- tetragonal Mo5Si3 in I4/mcm, tetragonal, W5Si3 structure, sheared on the (010) plane in the [001] direction, all other stresses zero: DFT (r2SCAN) distance between the Mo-Si neighbours that the load stretches most (at 0% shear strain) 2.801 Å, distance between the Mo-Si neighbours that the load stretches most (at 1.4% shear strain) 2.820 Å, distance between the Mo-Si neighbours that the load stretches most (at 3.5% shear strain) 2.849 Å, distance between the Mo-Si neighbours that the load stretches most (at 7% shear strain) 2.903 Å, distance between the Mo-Si neighbours that the load stretches most (at 10.5% shear strain) 2.963 Å, distance between the Mo-Si neighbours that the load stretches most (at 14% shear strain) 3.035 Å